[LAK on r2SCAN geometries] amorphous In-Ga oxide (In:Ga = 1:1), O atom (bonded to 2 In and 2 Ga; 3.01 Å from the defect) at an O vacancy holding one H (charge -1; as H on metal; the missing O was bonded to 1 In and 2 Ga; nearest metals Ga at 1.9 Å, Ga at 2.0 Å, In at 2.2 Å, In at 3.1 Å and Ga at 3.2 Å) (remark: such values missed their lab check; a learned potential made the glass; it may ionize in a larger cell; metals trap two of the electrons, and in HSE06 such forms are almost never as stable as charge +1): C_Q (e²qQ/h) of ¹⁷O = 3.05 MHz